DFT results

Within GW (G₀W₀@PBE), rutile TiO₂ (+3% (110) biaxial strain, out-of-plane dimension fixed) is found to have a calculated smallest direct gap of 3.158 eV. In the lab, unstrained TiO2 (rutile, P42/mnm) shows a smallest direct gap of 3.2 eV.

YNi5 (P6/mmm) was studied in RPBE, where its density of states within about 0.2 eV of the Fermi level equals 0.992 states/eV per atom, its spin polarisation near the Fermi level equals -39.08 % and its largest spin moment on one atom equals 0.363 μB.

Nb₅C₂N₃ (R3̄m, rhombohedral) (+3% (101̄0) biaxial strain) was studied in r²SCAN, where its density of states within about 0.2 eV of the Fermi level equals 0.388 states/eV per atom.

Within PBE+D3(BJ), InSbSe₃ (R3m, rhombohedral) is found to have a formation energy of -0.39 eV per atom.

Within GGA-PBE, a 2D slab of W₂S₃Se (ε = +4% along the shortest lattice translation, zero transverse strain) is found to have an energy relative to the unstrained cell of 18.19 meV/atom and a uniaxial stress, positive in tension of 4.762 N/m.

wurtzite GaSb (P63mc) (-1% biaxial strain in the (10-10) plane) was studied in GGA-PBEsol, where its volume equals 28.1 Å³ per atom.

iron cobalt boride (FeCoB) (Fmmm, orthorhombic) (+1.6% (100) biaxial strain) was studied in GGA-PBEsol, where its calculated band gap equals 0.00 eV.

Within GGA-PBEsol, iron nickel boride (FeNiB₂) (Amm2, orthorhombic) is found to have a formation energy of -0.38 eV per atom.

Within Tersoff (force field), GeSi₉ (Imm2, orthorhombic) is found to have an elastic Debye temperature of 540.0 K.

Within GGA-PBE, cesium iron zirconium fluoride (Cs₂Fe₃ZrF₁₂) (R3̄m, rhombohedral) is found to have a formation energy of -2.64 eV per atom.

Within PET-MAD-S 1.6 (machine-learned potential), hafnium aluminum carbide (Hf₃Al₃C₅) (P6₃/mmc, hexagonal) (+1% (0001) biaxial strain) is found to have an energy relative to the unstrained cell of 3.582 meV/atom and a mean in-plane stress, positive in tension of 4.684 GPa.

Within LDA, intermetallic TaNbRu₆ (P4/mmm, tetragonal) (+1.6% (001) biaxial strain, out-of-plane dimension fixed) is found to have a density of states within about 0.2 eV of the Fermi level of 1.159 states/eV per atom and a mean in-plane stress, positive in tension of 10.13 GPa.